compound & case & method & remark & result \\
\hline
TiN (100) surface, bare before adsorption, with 2.8 × 10¹⁴ S atoms/cm² adsorbed & reaction S(g) → S(surface), periodic surface cell, 0.71 nm² in area & r2SCAN+rVV10 & not checked against measurements; a rebuilt layer, which a real surface needn't reach & mean energy change of the reaction on going from zero to this coverage -3.99 eV \\
surface obtained from bare rutile SnO$_2$(110) by removing 7.0 O per nm² and incorporating 2 Br for every O lost & reaction O(surface) + 2 HBr(g) → 2 Br(surface) + H2O(g), periodic surface cell, 1.29 nm² in area & HSE06//r2SCAN+rVV10 & not checked against measurements; a rebuilt layer, which a real surface needn't reach; sensitive to the slab's thickness & mean energy change of the reaction on going from zero to this coverage -0.72 eV; avg. reaction energy, initial coverage 4.7 nm⁻², final coverage as stated 0.14 eV \\
(2×1) O/W(110) surface (1/2 ML O in 3-fold hollows) with an additional 3.5 adsorbed Cl per nm² & reaction Cl(g) → Cl(surface), periodic surface cell, 1.13 nm² in area & rev-vdW-DF2//r2SCAN+rVV10 & r2SCAN+rVV10 missed its lab check & mean energy change of the reaction on going from zero to this coverage -3.79 eV \\
GaN(10$\bar{1}$0) with NH$_2$ singly capping each uppermost Ga and H singly capping each uppermost N, at an adsorbed HF loading of 2.0 per nm² & reaction HF(g) → HF(surface, split or whole), periodic surface cell, 0.99 nm² in area & HSE06//r2SCAN+rVV10 & not checked against measurements & mean energy change of the reaction on going from zero to this coverage -1.28 eV; avg. reaction energy, initial coverage 1.0 nm⁻², final coverage as stated -1.35 eV \\
initially clean cubic TaN(100) after adsorption of 2.6 F atoms per nm² & reaction F(g) → F(surface), periodic surface cell, 0.77 nm² in area & RPBE//r2SCAN+rVV10 & not checked against measurements; the starting surface has a lower form & mean energy change of the reaction on going from zero to this coverage -5.30 eV \\
initially bare GaAs(110), after adsorbing 8.9 Br per nm² & reaction 1/2 Br2(g) → Br(surface), 1.35 nm² cell & rev-vdW-DF2//r2SCAN+rVV10 & r2SCAN+rVV10 missed its lab check on metals; a rebuilt layer, which a real surface needn't reach & mean energy change of the reaction on going from zero to this coverage -1.39 eV; avg. reaction energy, initial coverage 5.9 nm⁻², final coverage as stated -1.04 eV \\
Cl-adsorbed Ru(10$\bar{1}$0) (θ = 17.4 Cl/nm², initially adsorbate-free surface) & reaction HCl(g) → Cl(surface) + 1/2 H2(g), periodic surface cell, 0.92 nm² in area & r2SCAN+rVV10 & this method missed its lab check; a rebuilt layer, which a real surface needn't reach; its electronic state is in doubt; r2SCAN+rVV10's magnetism here may be an artefact & mean energy change of the reaction on going from zero to this coverage -0.63 eV \\
diamond(100)-(2×1), with one H on each dimer atom, after replacing 7.9 H per nm² by Br & reaction H(surface) + 1/2 Br2(g) → Br(surface) + 1/2 H2(g), periodic surface cell, 1.01 nm² in area & HSE06//r2SCAN+rVV10 & r2SCAN+rVV10 missed its lab check on metals & mean energy change of the reaction on going from zero to this coverage 0.60 eV \\
AlN(0001) with 2.0 × 10¹⁴ HF/cm² adsorbed on an initial termination of 75% Al–NH$_2$ and 25% Al–NH$_3$ & reaction HF(g) → HF(surface, split or whole), periodic surface cell, 1.00 nm² in area & HSE06//r2SCAN+rVV10 & not checked against measurements; the polar slab has an unscreened field & mean energy change of the reaction on going from zero to this coverage -1.72 eV; avg. reaction energy, initial coverage 1.0 nm⁻², final coverage as stated -1.70 eV \\
Ge(111) with top-site H termination (one H per top Ge atom) and 2.4 Br per nm² substituted for H & reaction H(surface) + HBr(g) → Br(surface) + H2(g), periodic surface cell, 1.25 nm² in area & RPBE//r2SCAN+rVV10 & r2SCAN+rVV10 missed its lab check on metals & mean energy change of the reaction on going from zero to this coverage -0.70 eV; avg. reaction energy, initial coverage 0.8 nm⁻², final coverage as stated -0.69 eV \\
In$_{0.5}$Ga$_{0.5}$As (110) surface, bare before adsorption, with 5.5 × 10¹⁴ Cl atoms/cm² adsorbed & reaction HCl(g) → Cl(surface) + 1/2 H2(g), periodic surface cell, 1.46 nm² in area & rev-vdW-DF2//r2SCAN+rVV10 & r2SCAN+rVV10 missed its lab check on metals; a rebuilt layer, which a real surface needn't reach; the alloy is an ordered stand-in & mean energy change of the reaction on going from zero to this coverage -0.91 eV \\
O-adsorbed Nb(110) (θ = 9.8 O/nm², initially adsorbate-free surface) & reaction H2O(g) → O(surface) + H2(g), periodic surface cell, 0.92 nm² in area & RPBE//r2SCAN+rVV10 & r2SCAN+rVV10 missed its lab check & mean energy change of the reaction on going from zero to this coverage -1.85 eV \\
rearranged form of bare monoclinic ZrO2(001), after replacing 11.2 O per nm² by S & reaction O(surface) + 1/2 S2(g) → S(surface) + 1/2 O2(g), 1.07 nm² cell & HSE06//r2SCAN+rVV10 & not checked against measurements; a rebuilt layer, which a real surface needn't reach & mean energy change of the reaction on going from zero to this coverage 1.97 eV \\
Cl-adsorbed Pd(111) (θ = 5.1 Cl/nm², initially adsorbate-free surface) & reaction HCl(g) → Cl(surface) + 1/2 H2(g), periodic surface cell, 0.79 nm² in area & rev-vdW-DF2//r2SCAN+rVV10 & r2SCAN+rVV10 missed its lab check; its electronic state is in doubt; r2SCAN+rVV10's magnetism here may be an artefact & mean energy change of the reaction on going from zero to this coverage -0.92 eV \\
β-Si3N4(10-10) with 4.5 NH2 and 4.5 NH per nm², after replacing 1.5 NH2 per nm² by Cl & reaction NH2(surface) + HCl(g) → Cl(surface) + NH3(g), 1.32 nm² cell & HSE06//r2SCAN+rVV10 & not checked against measurements & mean energy change of the reaction on going from zero to this coverage -0.30 eV; avg. reaction energy, initial coverage 0.8 nm⁻², final coverage as stated -0.24 eV \\
initially bare α-quartz SiO2(0001), closed by siloxane bridges, after replacing 3.5 O per nm² by S & reaction O(surface) + 1/2 S2(g) → S(surface) + 1/2 O2(g), periodic surface cell, 1.44 nm² in area & r2SCAN+rVV10 & not checked against measurements & mean energy change of the reaction on going from zero to this coverage 3.09 eV \\